gas-phase reaction Ir(Me-amd)(C2H4)2 → Ir(C2H4)2 + Me-amd, Me-amd: N,N'-dimethylacetamidinato by CCSD(T)//PBE0-D3(BJ) (remark: not checked against measurements; the program warned about an electronic state) -> bond dissociation enthalpy at 298 K 367.8 kJ/mol
amorphous InGaZnO4 (a-InGaZnO4), O atom (neighbours Ga at 1.95 Å (which has 4 O), In at 2.12 Å (4 O), In at 2.18 Å (5 O), In at 2.41 Å (4 O); 2.93 Å from the defect) at an O vacancy (charge +1; the missing O was bonded to 2 In and 1 Ga; nearest metals In at 2.1 Å, In at 2.2 Å, Ga at 3.0 Å, In at 3.2 Å and Ga at 3.5 Å) by r²SCAN (remark: not checked against measurements; a learned potential made the glass; it may ionize in a larger cell; this form is never the stable one in HSE06) -> isotropic ¹⁷O hyperfine coupling -139 MHz, principal ¹⁷O hyperfine value (smallest in size) -125 MHz, principal ¹⁷O hyperfine value (middle in size) -126 MHz, principal ¹⁷O hyperfine value (largest in size) -167 MHz
bulk θ (C2/m) Al2O3 by one-shot HSE06 on r2SCAN+rVV10 orbitals and geometries (remark: not checked against measurements) -> energy relative to the bulk α (corundum, R-3c) phase 45.1 meV per cation
a free-standing (001) film of 8 cation layers cut from monoclinic (P21/c) HfO2, with 2 H2O taken up on each face per 26 Å² cell by r2SCAN on r2SCAN+rVV10 geometries (remark: not checked against measurements; sensitive to the arrangement of H) -> magnitude of the difference between its faces' vacuum levels 0.00 eV
the gas-phase reaction SiMe3(OMe) + H2O → SiMe2(OH)(OMe) + CH4 by PBE0-D3(BJ) -> magnitude of the transition state's imaginary frequency 860 cm-1, O-H distance in the transition state (breaking bond) 1.083 Å, Si-C distance in the transition state (breaking bond) 2.235 Å, C-H distance in the transition state (forming bond) 1.533 Å, Si-O distance in the transition state (forming bond) 1.913 Å
amorphous In-Ga oxide (In:Ga = 2:1), O atom (bonded to 3 In and 1 Ga; 3.37 Å from the defect) at interstitial H (charge +1; as a hydroxyl; nearest metals Ga at 2.5 Å, Ga at 2.6 Å, Ga at 2.6 Å, In at 2.8 Å and In at 2.9 Å) by r²SCAN (remark: such values missed their lab check; a learned potential made the glass) -> quadrupole coupling C_Q of ¹⁷O 2.54 MHz, field-gradient asymmetry η 0.75
interstitial H in amorphous In-Zn oxide (In:Zn = 5:1), charge -1, as a hydroxyl whose O is bonded to In at 2.28 Å, In at 2.29 Å, In at 2.45 Å, with the next O 1.64 Å from H by r²SCAN (remark: a learned potential made the glass; this method's wavenumbers just missed their lab check) -> harmonic O-H stretch wavenumber 3094 cm-1, O-H bond length 0.996 Å, Bader charge of H 0.61 e
polar orthorhombic (Pca21) HfO2 with N on 9.38% of the anion sites and compensating vacancies on 4.69% of the O sites, no external stress, supercell composition Hf32O55N6 by r2SCAN+rVV10 -> volume per cation site 33.28 Å³, mean polar displacement of the anions from their fluorite sites 0.217 Å
single gas-phase pair of neutral Mn and Pd atoms, lowest-energy state found, with respect to the isolated atoms by scalar-relativistic MP2 (remark: not checked against measurements; less sure, as one determinant describes the pair poorly) -> interaction energy (1.6 Å apart) 6.559 eV
aqueous conversion of [Fe(C3H2O4)2(H2O)2]⁻ (octahedral, sextet, ligand bound by 4 carboxyl O) to [Fe(C3H2O4)2(H2O)3]⁻ (octahedral, sextet, ligand bound by 3 carboxyl O), balanced by liquid water; ligand, in any protonation state: malonate by r2SCAN-D4/SMD//B3LYP-D4 with no outer waters (remark: not checked against measurements) -> standard Gibbs energy change at 25 °C 30.7 kJ/mol
SiBr3Cl adsorbed on the Si-terminated TiSi(210) surface (b < c < a) by detailed balance with unit sticking on rev-vdW-DF2 (remark: this method missed its lab check on binding energies) -> log10 of the desorption rate constant in s⁻¹ (200 °C) 9.5, log10 of the desorption rate constant in s⁻¹ (300 °C) 10.7, log10 of the desorption rate constant in s⁻¹ (400 °C) 11.5
single gas-phase pair of neutral Kr and Ta atoms, lowest-energy state found, with respect to the isolated atoms by scalar-relativistic Hartree-Fock (remark: not checked against measurements; lacks spin-orbit coupling, which matters here) -> interaction energy (1.8 Å apart) 11.25 eV, interaction energy (2 Å apart) 5.522 eV, interaction energy (2.2 Å apart) 2.761 eV, interaction energy (2.4 Å apart) 1.460 eV, interaction energy (2.6 Å apart) 0.858 eV, interaction energy (2.8 Å apart) 0.579 eV
Mo self-adatom at a close-packed step on Mo(110), Ti impurities filling alternate edge positions by transition-state theory on RPBE with PBEsol's prefactor (remark: the same calculation in r2SCAN+rVV10 missed its lab check on barriers; the adatom is metastable, as it's lower once it enters or rearranges the surface; the added element's arrangement is assumed) -> rate per path of descending the step by a hop (25 °C) 9.2e-24 s⁻¹, rate per path of descending the step by a hop (100 °C) 1.3e-16 s⁻¹, rate per path of descending the step by a hop (250 °C) 1.8e-08 s⁻¹, rate per path of descending the step by a hop (400 °C) 0.00058 s⁻¹
face-centered cubic Au, substitutional Zn impurity by r²SCAN (remark: the same calculation in PBEsol missed its lab check) -> isotropic principal value of the elastic dipole (positive if it expands the crystal) -3.1 eV
polar orthorhombic (Pca21) HfO2 with Zr on 50% of the cation sites, with the dopants filling adjacent cation planes in turn, normal to the polar phase's b axis, stress-free, Hf16Zr16O64 cell, uniform polarization reversal with the polar and spacer layers swapping roles by r2SCAN+rVV10 -> mean travel of the anions relative to the cations 0.574 Å, effective charge of an anion over its travel -1.96 e
diamond (C), substitutional Al impurity adjacent to a substitutional B impurity, lowest-energy structure taken separately for each charge by DD-r2SCAN -> transition level above valence band (0/-1) 2.28 eV, pressure coefficient of the transition level's height above the valence band (0/-1) 5 meV/GPa, pressure coefficient of the transition level's depth below the conduction band (0/-1) 1 meV/GPa